compound  space group  theory  enthalpy of formation [eV/atom]
Cu3S4Zr  P-43m, no. 215  optB88-vdW  -0.73